DD-RSH-CAM gives O on Ge's site in diamond-cubic Ge in Fd-3m a shortest O–Ge bond length, q = 0 of 1.86 Å, an off-center distance of the O dopant, charge state 0 of 0.67 Å, a shortest O–Ge bond length, q = -1 of 1.82 Å, an off-center distance of the O dopant, charge state -1 of 1.01 Å, a shortest O–Ge bond length, q = -2 of 1.80 Å and an off-center distance of the O dopant, charge state -2 of 1.35 Å.
DD-RSH-CAM predicts that O replacing Se in alpha-GeSe in Pnma, orthorhombic has a shortest O–Ge bond length, q = 0 of 1.95 Å, an off-center distance of the O dopant, charge state 0 of 0.64 Å, a shortest O–Ge bond length, q = -2 of 1.79 Å and an off-center distance of the O dopant, charge state -2 of 0.91 Å.
DD-RSH-CAM predicts that interstitial O in α-GeTe in R3m has a shortest O–Ge bond length, q = -2 of 1.93 Å.